Calculated properties

Compound; Symmetry; Case; Theory; Remark; Result
TiN(111) slab capped by a complete layer of NH in place of the next N plane; -; "C atom (in C6H18N3Ti; bonded to 2 H, N and C; one of 2 alike) of the adsorbed product of the step N-Ti(NEtMe)3* + NH3 → N-Ti(NH2)(NEtMe)2* + HNEtMe (earlier: Ti(NEtMe)4 binds at N-H and loses NEtMe as HNEtMe), surface coverage 1.08 nm⁻²"; r2SCAN on r2SCAN+rVV10 geometries; "an idealized termination; the product may have lower forms"; "Q_Bader of C (ground state) 0.38 e; difference between the highest and lowest initial-state C 1s shifts of like atoms 0.15 eV"
La-doped polar orthorhombic HfO₂ (Pca2₁) with La on 6.25% of cation sites and charge-compensating vacancies on 1.56% of O sites; -; (001) layer under equibiaxial strain of +2%, one Hf₃₀La₂O₆₃ special quasi-random cell, domain-wall-free polarization reversal through the tetragonal phase; r2SCAN; "not checked against measurements; the tetragonal structure is no minimum here, so the path may pass by others"; "energy barrier for polarization reversal 49.6 meV per formula unit; E_reversed − E_initial (dopants fixed in place) 39.8 meV per formula unit; spontaneous polarization Ps (half the switched charge along c) 37.1 μC cm⁻²"
tetragonal HfO₄Si; I4₁/amd, No. 141; P_Si–La_Hf complex, energetically preferred configuration in each charge state; r2SCAN; not checked against measurements; "relaxation volume in charge state -2 with the Fermi level at the valence band maximum 23.1 Å³; relaxation volume in charge state -2 with the Fermi level at the conduction band minimum 15.2 Å³; strain derivative of the defect formation energy, dE_f/dε, for biaxial tension in the (001) plane, q = -2, EF at the VBM -372 meV/%; strain sensitivity of the defect formation energy under [100] uniaxial tensile stress, signed minimum over orientations (q = -2, Fermi level at VBM) -178 meV/%; max. dE_f/dε over orientations (uniaxial stress ∥ [100], tensile ε > 0, q = -2, EF = E_VBM) -175 meV/%"
amorphous Ga2O3; -; "O atom (bonded to 3 Ga; 2.78 Å from the defect) at an O vacancy (charge 0; the missing O was bonded to 3 Ga; nearest metals Ga at 1.4 Å, Ga at 1.8 Å, Ga at 2.2 Å, Ga at 2.8 Å and Ga at 3.0 Å)"; r2SCAN; "such values missed their lab check; a learned potential made the glass"; "electric quadrupole coupling constant C_Q of the O-17 nucleus 5.06 MHz; electric field gradient asymmetry parameter 0.32"